Simulation summary

An O atom (bonded to 3 In; 3.90 Å from the defect) at an O vacancy (charge +2; the missing O was bonded to 2 In and 1 Ga; nearest metals Ga at 2.0 Å, In at 2.2 Å, In at 2.6 Å, In at 3.0 Å and Ga at 3.4 Å) in non-crystalline In-Ga oxide of metal composition In:Ga = 2:1 was studied in HSE06 on r2SCAN geometries (remark: such values missed their lab check; a learned potential made the glass), where its quadrupole coupling C_Q of ¹⁷O equals 4.49 MHz. Within DFT-r2SCAN, the O_i-O_i associate in zinc-blende Si0.5Ge0.5 [F-43m] (an ordered alloy, charge 0, Cs symmetry, local vibrational mode: the 2nd highest of 7, mainly a stretch of Si-O) is found to have a share of the mode's kinetic energy (on the other of the defect's two O) of 0.70, a share of the mode's kinetic energy (on a Si 1.61 Å from the defect's O) of 0.24, a share of the mode's kinetic energy (on one of the defect's two O) of 0.05 and an angle of the motion from a ⟨110⟩ direction (for the other of the defect's two O) of 17 degrees. the aqueous cleavage of the Si-O bond of SiF3-OHf(OH)3 (a cluster model of a silicate of Hf) by HF2⁻ (3 further explicit waters, etchant at 1 mol/L, associative path) was studied in ωB97M-V/C-PCM//B3LYP-D4 (remark: this method missed its lab check; includes the metal's uptake of water; the metal may hold too few waters; forms with a further bridge, which can be much lower, were left out), where its Gibbs energy of the reactant complex relative to the separated reactants (25 °C) equals -66.2 kJ/mol, its Gibbs energy of the first transition state relative to the separated reactants (Si-F forms, 25 °C) equals -68.0 kJ/mol, its Gibbs energy of the first intermediate relative to the separated reactants (adduct, 25 °C) equals -95.5 kJ/mol, its Gibbs energy of the second transition state relative to the separated reactants (Si-F forms and H transfer, 25 °C) equals -58.8 kJ/mol, its Gibbs energy of the second intermediate relative to the separated reactants (adduct, 25 °C) equals -90.0 kJ/mol and its Gibbs energy of the third transition state relative to the separated reactants (2 H transfers, 25 °C) equals -64.3 kJ/mol. Within DFT-PBEsol, the band of the Si-H stretch of SiH bonded to three Si (2 modes per cell) beside the reacting site before the step BH3(g) → BH2* + H* (at two bonded surface atoms (bare Si and bare Si)) on Si(110) with adsorbed H covering the rest of the surface (supercell cross-section 1.3 nm²) is found to have a harmonic wavenumber (intensity-weighted mean) of 2072 cm-1. Within HISS, the Si_C-V_C associate in cubic diamond (C) (net spin moment: 2 μB for charge 0, 1 μB for charge -1) (remark: other motions may carry the capture; such barriers missed their lab check, and real ones can be far lower) is found to have a Marcus capture barrier (hole capture at charge -1) of 1.73 eV. Within r2SCAN+rVV10, an M-phase (P21/c) Hf0.5Zr0.5O2 (001) film with 6 layers of metal ions and vacuum on both sides (Hf and Zr in alternate planes, 2×1 cell, bare, doped with 1 Ti for Hf per 53 Å² cell, dopants in the outermost cation layer at the face with the lower vacuum level before doping) (remark: not checked against measurements; includes a lasting rearrangement of the host) is found to have a mean effective coordination number of Ti of 3.9, a mean bond length of Ti of 1.823 Å, a mean Bader charge of Ti of 2.20 e and a mean change in the bond vectors far from the dopants of 0.01 Å. Within DFT-HSE06, Sb on Zn's site in ZnTe [F-43m] (in its lowest form at each charge) (remark: not checked against measurements) is found to have a lowest principal value of the elastic dipole (positive if it expands the crystal) (charge 0) of 5.0 eV, a middle principal value of the elastic dipole (positive if it expands the crystal) (charge 0) of 8.0 eV and a highest principal value of the elastic dipole (positive if it expands the crystal) (charge 0) of 8.0 eV. the reaction Ir(CH2CHCHCH2)Cp(g) + 4/3 O3(g) → Ir(s) + CpH(g) + 5/6 CH2CHCHCH2(g) + 2/3 CO2(g) + 4/3 O2(g) was studied in optB88-vdW//rev-vdW-DF2 (remark: this method missed its lab check, putting depositions too far uphill), where its electronic reaction energy equals -5.26 eV, its reaction free energy with each gas at 1 bar (200 °C) equals -6.48 eV, its reaction free energy with each gas at 1 bar (300 °C) equals -6.73 eV and its reaction free energy with each gas at 1 bar (400 °C) equals -6.97 eV.